Simulation summary

(001) surface of SnF₄, reaction Sn* + 4 F* + 2 HBr(g) → Sn vacancy + SnF2Br2(g) + 2 HF(g) at a top Sn atom (originally bonded to 6 F), 1.65 nm^2 surface supercell by rev-vdW-DF2//r2SCAN+rVV10 (remark: r2SCAN+rVV10 missed its lab check on which materials etch) => overall reaction energy per atom removed 2.11 eV
bare CuO(111), reaction Cu* + 2 HCl(g) + PMe3(g) → Cu vacancy holding 2 H + CuCl2(PMe3)(g) at a top Cu atom (originally bonded to 3 O), 1.39 nm² cell by r2SCAN+rVV10 (remark: not checked against measurements; another spin state is close in energy; r2SCAN+rVV10 distorts this crystal's cell) => overall reaction energy per atom removed -2.18 eV
fluorinated anatase TiO₂(101) surface bearing 10.3 F per nm², reaction Ti* + 4 F* + 3 Ga(NMe2)3(g) → Ti vacancy + TiF(NMe2)3(g) + 3 GaF(NMe2)2(g) at a top Ti atom (originally bonded to 4 O and 2 F), 1.16 nm^2 surface supercell by RPBE//r2SCAN+rVV10 (remark: r2SCAN+rVV10 missed its lab check on which materials etch) => overall reaction energy per atom removed 1.64 eV
(101̄0) surface of LaCl₃, reaction La* + 3 Cl* + CH3SH(g) → La vacancy + LaCl2(SCH3)(g) + HCl(g) at a top La atom (originally bonded to 8 Cl), 1.96 nm^2 surface supercell by rev-vdW-DF2//r2SCAN+rVV10 (remark: r2SCAN+rVV10 missed its lab check on which materials etch) => overall reaction energy per atom removed 5.34 eV
bulk solid SrF₂ (Fm-3m), etch reaction SrF2(s) + iPrOH(g) → SrF(OiPr)(g) + HF(g) by ωB97M-V//r2SCAN+rVV10 (remark: only r2SCAN+rVV10 has a lab check's verdict) => overall reaction energy per atom removed 5.32 eV
(111) surface of CdF₂, reaction Cd* + 2 F* + 2 H(Me2amd)(g) → Cd vacancy + Cd(Me2amd)2(g) + 2 HF(g) (Me2amd = N,N'-dimethylacetamidinate) at a top Cd atom (originally bonded to 7 F), 1.50 nm^2 surface supercell by RPBE//r2SCAN+rVV10 (remark: r2SCAN+rVV10 missed its lab check on which materials etch) => overall reaction energy per atom removed 2.70 eV
bare Cu2O(111), reaction Cu* + HCl(g) + NH3(g) → Cu vacancy holding 1 H + CuCl(NH3)(g) at a top Cu atom (originally bonded to 1 O), 1.24 nm² cell by RPBE//r2SCAN+rVV10 (remark: not checked against measurements; its electronic state is in doubt) => overall reaction energy per atom removed -0.91 eV
five-coordinate site of ScF₃(100), reaction Sc* + 3 F* + 2 SiI4(g) → Sc vacancy + ScFI2(g) + 2 SiFI3(g) at a top Sc atom (originally bonded to 5 F), 1.62 nm^2 surface supercell by ωB97M-V//r2SCAN+rVV10 (remark: r2SCAN+rVV10 missed its lab check on which materials etch; includes a rearrangement of the surface; the vacancy's form may be peculiar to r2SCAN+rVV10) => overall reaction energy per atom removed 4.74 eV
fluorinated m-ZrO₂(1̄11) with 18.0 F/nm², reaction Zr* + 4 F* + 3 Hhfac(g) → Zr vacancy + ZrF(hfac)3(g) + 3 HF(g) at a top Zr atom (originally bonded to 6 F; already out on the surface, 6.4 Å from its lattice site), for a reconstructed variant of the surface, lateral cell area 1.33 nm² by ωB97M-V//r2SCAN+rVV10 (remark: r2SCAN+rVV10 missed its lab check on which materials etch; the surface has many rebuilt forms, and lower ones may exist; the surface is metastable, as it has a lower form) => overall reaction energy per atom removed 1.90 eV
bulk solid GaF₃ (R-3c), etch reaction GaF3(s) + CH3SH(g) → GaF2(SCH3)(g) + HF(g) by RPBE//r2SCAN+rVV10 (remark: only r2SCAN+rVV10 has a lab check's verdict) => overall reaction energy per atom removed 0.86 eV
fluorinated rutile SnO2(110), with 9.3 F per nm², reaction Sn* + 4 F* + NH3(g) → Sn vacancy + SnF4(NH3)(g) at a top Sn atom (originally bonded to 5 O and 1 F), 1.29 nm² cell by RPBE//r2SCAN+rVV10 (remark: not checked against measurements; sensitive to the slab's thickness) => overall reaction energy per atom removed 1.74 eV
bulk solid InF₃ (R-3c), etch reaction InF3(s) + CH3CN(g) → InF3(CH3CN)(g) by ωB97M-V//r2SCAN+rVV10 (remark: only r2SCAN+rVV10 has a lab check's verdict) => overall reaction energy per atom removed 2.35 eV
fluorinated α-Al₂O₃(0001) with 10.2 F/nm², reaction Al* + 3 F* + NH3(g) → Al vacancy + AlF2(NH2)(g) + HF(g) at a top Al atom (originally bonded to 3 F and 3 O), for a reconstructed variant of the surface, lateral cell area 1.37 nm² by rev-vdW-DF2//r2SCAN+rVV10 (remark: r2SCAN+rVV10 missed its lab check on which materials etch; the surface has many rebuilt forms, and lower ones may exist) => overall reaction energy per atom removed 4.91 eV
solid W (Im-3m), etch reaction W(s) + 4 CO(g) → W(CO)4(g) by rev-vdW-DF2//r2SCAN+rVV10 (remark: not checked against measurements) => overall reaction energy per atom removed -0.83 eV
β-ZrF4(100), reaction Zr* + 4 F* + 2 CF3COOH(g) → Zr vacancy + ZrF2(CF3COO)2(g) + 2 HF(g) at a top Zr atom (originally bonded to 6 F), 1.54 nm² cell by HSE06-D3(BJ)//r2SCAN+rVV10 (remark: r2SCAN+rVV10 missed its lab check on which materials etch) => overall reaction energy per atom removed 3.59 eV
CaF2(111), reaction Ca* + 2 F* + 2 H2(g) → Ca vacancy + CaH2(g) + 2 HF(g) at a top Ca atom (originally bonded to 7 F), 1.52 nm² cell by ωB97M-V//r2SCAN+rVV10 (remark: r2SCAN+rVV10 missed its lab check on which materials etch) => overall reaction energy per atom removed 10.99 eV